r2SCAN predicts that monoclinic CoGeAs in P2_1/c, monoclinic has a 4s-projected electron count per As site in the occupied bands of 1.6, a centre of gravity of the occupied As 4s states with respect to the Fermi energy of -11.05 eV, a 4p-projected electron count per As site in the occupied bands of 3.4 and a centre of gravity of the occupied As 4p states with respect to the Fermi energy of -3.65 eV.
r2SCAN gives Sc2HfRu3Si3 in Amm2 a 3p-projected electron count per Si site in the occupied bands of 2.9 and a centre of gravity of the occupied Si 3p states with respect to the Fermi energy of -3.52 eV.
r2SCAN+rVV10 gives CaHfSb in P4/nmm a CIE 1976 lightness of 65, a color coordinate a* of 10, a b* of -5 and a chroma in the CIE L*a*b* colour space of 11.
r2SCAN predicts that MnNi2RhN in P4/mmm has a ρλ along the worst axis of 17.7 ×10⁻¹⁶ Ω m² and a degree of spin polarization of the current of 20 %.
r2SCAN+rVV10 predicts that monoclinic PdAsSe4 in P2/m, monoclinic has an electric field gradient Vzz at As of 3.32 ×10²¹ V/m², an As-site field-gradient asymmetry parameter of 0.88, an unsigned quadrupole coupling constant (QCC) of As of 25.0 MHz and a maximum arsenic nuclear quadrupole resonance (NQR) frequency of 14.0 MHz.
r2SCAN predicts that rhombohedral Mg3Pd2In2 intermetallic in R-3m, rhombohedral has a density of states at the Fermi level of 0.26 per eV per atom.
r2SCAN gives orthorhombic Sr2CeMgS5 (strontium cerium magnesium sulfide) in Cmc2_1, orthorhombic a convex hull distance ΔE_hull of 45 meV atom⁻¹, an atomisation energy per atom of 4.78 eV/atom and a density of 3.75 g/cm^3.
r2SCAN+rVV10 predicts that Y3SbS in Cmcm has a C44 of 30.8 GPa, a C55 of 51.6 GPa and a C66 of 66.8 GPa.
r2SCAN+rVV10 gives orthorhombic CuSbS2 in Pnma, orthorhombic a conduction-band effective mass of 0.54 m0.
r2SCAN predicts that monoclinic BiTeO4 in C2, monoclinic has a bulk modulus K of 82 GPa.
r2SCAN predicts that tetragonal NiRh4CuIn2 intermetallic in P4/mmm, tetragonal has a real part of the relative permittivity at 633 nm of -5.0 and an ε2 at 633 nm of 22.
HSE06 gives monoclinic Rb2USb2S6 in C2/m, monoclinic a calculated minimum vertical gap between the valence and conduction bands of 2.22 eV.